[harmonic transition-state theory on r2SCAN+rVV10//rev-vdW-DF2] the reaction Ru(cyclo[CCHCHCHCHCH])* → Ru* + cyclo[CCHCHCHCHCH]* on Ru(0001) (remark: the same calculation in rev-vdW-DF2 missed its lab check on barriers; an adsorbate's ring lies on the surface, and has nearly left its metal): log10(k_1/s⁻¹), forward step, T = 200 °C = 8.5, log10(k_1/s⁻¹), forward step, T = 300 °C = 9.3, log10(k_1/s⁻¹), forward step, T = 400 °C = 9.8